Simulation summary

AlN(101̄0) fully covered by NH₂ on the top Al sites and H on the top N sites, one per site, reaction N-AlEt2* + NH3 → N-AlEt(NH2)* + C2H6 (co-reactant's ligand exchange; following N-H* + AlEt3 → N-AlEt2* + C2H6; the grafted Al is bonded to one N and one NH2 of the surface), 0.93 nm² cell; ωB97M-V//r2SCAN+rVV10 (remark: r2SCAN+rVV10 missed its lab check on barriers; a higher saddle may lie on the way); activation barrier from the adsorbed state 1.60 eV; apparent activation energy (TS relative to the separated reactants) 1.18 eV; activation energy of the reverse reaction starting from the adsorbed products 2.11 eV
zinc-blende ZnS, Cl-on-S substitution, in its lowest form at each charge; r2SCAN (remark: not checked against measurements); triply degenerate eigenvalue of the elastic dipole tensor (q = +1, EF = Ev, > 0 for dilatation of the crystal) 4.2 eV
a-SiO₂ with a surface Si-CH₃ concentration of 4.1 × 10¹⁴ cm⁻², etch step (*O)3Si(CH3) + HF(g) + H2O(g) → (*O)2SiF(CH3) + *OH + H2O(g) (HF breaking the Si-O back bond, with H2O as the proton's relay), at the Si that starts bonded to O at 1.61, O at 1.64, O at 1.66 and C at 1.84 Å, whose 1.66 Å bond breaks, 1.45 nm² cell; HSE06-D3(BJ)//r2SCAN+rVV10 with a CCSD(T) cluster correction (remark: not checked against measurements; may include the release of crowding strain; one patch of a glass that a learned potential made; one site of one small amorphous model); reaction energy from separated reactants to separated products -1.54 eV; ΔE (separated reactants → adsorbed products) -2.15 eV
dissociation of adsorbed SiBrI₃ into SiBrI₂* and I* on Si-terminated NbSi₂(101̄2); rev-vdW-DF2 (remark: this method missed its lab check; it probably has a faster way to split); Ea from the adsorbed reactant 0.01 eV; transition-state energy referenced to the vapour-phase reactant -0.88 eV
pristine RuAl(110), C atom (bonded to 3 H and C, and to Ru of the surface) of intact adsorbed acetylacetone (enol), coverage 1.00 per nm²; RPBE ΔSCF on r2SCAN+rVV10 geometries (remark: not checked against measurements); core-level C 1s binding-energy shift (relative to C bonded to 3 H and C in gaseous Hacac, 1.50 Å from its heavy neighbour, after adding the adsorbate-free surface's work function) -1.21 eV
orthorhombic NiSi [Pnma, #62], He at a vacancy trap on the Si sublattice, He next to 6 Ni and 4 Si; PBEsol on rescaled r2SCAN geometries (remark: not checked against measurements); binding energy of interstitial helium to the vacancy excluding ZPE (positive for attraction) 2.25 eV; vacancy trap binding energy for the helium interstitial (attraction positive, r2SCAN ZPVE included) 2.31 eV
wurtzite GaN, complex formed by a Sn-on-Ga substitution and a vacancy on the N sublattice, net spin 1 μB at charge +1 and 0 μB at charge 0; r2SCAN (remark: such energies were too low in their lab check); vertical optical transition energy for electron ionization at q = 0 1.06 eV; Eem for hole capture at q = 0 (vertical, if radiative) 1.31 eV
amorphous In-Ga-Zn-O (In:Ga:Zn = 1:1:4), H atom (of a hydroxyl; nearest O at 0.971 and 2.39 Å; its O has Zn at 2.06 Å (which has 5 O), In at 2.12 Å (6 O)) at interstitial H (charge -1; as a hydroxyl; nearest metals In at 2.4 Å, Zn at 2.5 Å, In at 2.6 Å, Zn at 2.6 Å and Ga at 3.5 Å); LAK on r2SCAN geometries (remark: such values missed their lab check, which had only other elements; a learned potential made the glass; it may ionize in a larger cell; metals trap two of the electrons, and in HSE06 such forms are almost never as stable as charge +1); ²H quadrupole coupling C_Q (eQV_zz/h) 0.282 MHz; electric field gradient asymmetry parameter 0.03
NbFCl₃ → NbCl₃ + F (gas phase); ωB97M-V//ωB97X-D3(BJ) (remark: not checked against measurements); bond dissociation energy at 0 K 5.55 eV
amorphous In-Ga-Zn-O (In:Ga:Zn = 1:1:2), Zn atom (bonded to 5 O at 1.93 to 2.15 Å), defect-free, quenched sample 6; r2SCAN with semicore states (remark: such values missed their lab check; a learned potential made the glass); nuclear quadrupole coupling constant C_Q of ⁶⁷Zn -10.6 MHz
amorphous SiOCN with 11% H (modelled as Si40O40N18C10H14), one Xe atom, at one cell's bottleneck, in a ring of 9 Si, 6 N and 3 O atoms, centred 1.75 Å from the nearest atom of the undisturbed glass, closest contact Xe to H 2.48 Å; r2SCAN+rVV10 (remark: the glass is a bond-switching model); hopping distance for the barrier crossing 5.5 Å; greatest start-to-end displacement of an atom of the glass matrix in the activated hop 0.4 Å; diffusion barrier of that individual hop from its less stable site, with coarser settings 1.66 eV; hopping barrier for that one jump from its deeper minimum, using coarser settings 2.79 eV
3C-SiC, F-on-C substitution, in its lowest form at each charge; DD-r2SCAN (remark: not checked against measurements); transition level ε(3+/2+) measured from the VBM 1.28 eV; pressure coefficient of the (+3/+2) charge transition level with respect to the valence band edge 4 meV/GPa; pressure derivative of the (+3/+2) level depth below the conduction-band minimum -6 meV/GPa